First-principles data

crystal & space group & method & D(E) averaged from about 0.2 eV below to about 0.2 eV above EF [states/eV per atom] \\
\hline
BaAu2AlSn & P4/nmm, no. 129 & rSCAN & 0.510 \\